| Crystal | Case | Functional | Result |
|---|---|---|---|
| gaseous CoCp(CO)2⁻ | doublet, anion of: dicarbonyl(cyclopentadienyl)cobalt | ωB97X-D3(BJ) | shortest Co-C distance (center to ligand) 1.787 Å; longest Co-C distance (center to ligand) 2.330 Å; C-Co-C angle 98 degrees; C-Co-Cp angle 131 degrees |
| gaseous CoCp(NH3) | name: ammine(cyclopentadienyl)cobalt | ωB97X-D3(BJ) | shortest Co-C distance (center to ligand) 2.132 Å; longest Co-C distance (center to ligand) 2.188 Å; Co-N distance 2.043 Å; Cp-Co-N angle 160 degrees |
| gaseous Co(EtCp)2⁻ | triplet, anion of: bis(ethylcyclopentadienyl)cobalt | ωB97X-D3(BJ) | shortest Co-C distance (center to ligand) 2.241 Å; longest Co-C distance (center to ligand) 2.279 Å; EtCp-Co-EtCp angle 180 degrees |
| gaseous CoMe(CO)⁺ | quartet, cation of: carbonyl(methyl)cobalt | ωB97X-D3(BJ) | shortest Co-C distance (center to ligand) 1.928 Å; longest Co-C distance (center to ligand) 2.066 Å; C-Co-C angle 136 degrees |